Calculated properties

| formula | method | remark | result |
|---|---|---|---|
| Ti interstitial within a freestanding 2H-MoTe2 monolayer | dielectric-dependent range-separated hybrid r²SCAN | - | most stable charge with Fermi level in mid gap 0.00 e; highest stable charge 1 e; lowest stable charge -1 e |
| Fe interstitial within a freestanding 2H-MoSe2 monolayer | rev-vdW-DF2 | - | most stable charge with Fermi level in mid gap 0.00 e |
| Sn substituting for Bi in free-standing monolayer BiOCl | r²SCAN+rVV10 | - | most stable charge with Fermi level in mid gap 1 e |
| Sn adatom defect in free-standing monolayer WS2 (2H phase) | rev-vdW-DF2 | - | most stable charge with Fermi level in mid gap 0.00 e |
| Zn on B's site in free-standing monolayer h-BN | r²SCAN+rVV10 | - | most stable charge with Fermi level in mid gap -1 e |
| nearest-neighbor N_S–N_S pair on opposite sides of a free-standing 2H-MoS2 monolayer | HSE06 hybrid DFT | a charge is only barely stable | most stable charge with Fermi level in mid gap 0.00 e; highest stable charge 0.00 e; lowest stable charge -2 e |
| substitutional F on the Se site in freestanding 1T-HfSe2 monolayer | HSE06 hybrid DFT | - | most stable charge with Fermi level in mid gap 1 e; highest stable charge 1 e; lowest stable charge 0.00 e |
| single Pd atom adsorbed on free-standing pentagonal PdS2 monolayer | dielectric-dependent range-separated hybrid r²SCAN | - | most stable charge with Fermi level in mid gap 0.00 e; highest stable charge 1 e; lowest stable charge -1 e |
| substitutional Ge on the Se site in freestanding 1T-PtSe2 monolayer | rev-vdW-DF2 | - | most stable charge with Fermi level in mid gap 0.00 e |
| Mo substitutional at the W site of freestanding single-layer 2H-WSe2 | dielectric-dependent range-separated hybrid r²SCAN | a charge is only barely stable | most stable charge with Fermi level in mid gap 0.00 e; highest stable charge 0.00 e; lowest stable charge -1 e |
| S substituting for Se in free-standing monolayer InSe | rev-vdW-DF2 | - | most stable charge with Fermi level in mid gap 0.00 e |
| an adatom of Na on free-standing monolayer 1T-SnS2 | HSE06 hybrid DFT | - | most stable charge with Fermi level in mid gap 1 e; highest stable charge 1 e; lowest stable charge 0.00 e |